According to BLYP, CsCl-type MgO has an energy relative to the rocksalt structure of 799.9 meV/atom.